First-principles data

Crystal; Symmetry; Case; Method; Volume [Å^3/atom]
In2CS; P3m1; -1% biaxial strain in the (0001) plane; PBEsol; 20